Computed values

Crystal	Space group	System	Theory	Ti-S distance (in the most stable configuration found) [Å]
cubic copper (Cu)	No. 225	substitutional Ti-S pair (both on Cu sites), 108-site supercell	DFT (r2SCAN)	2.40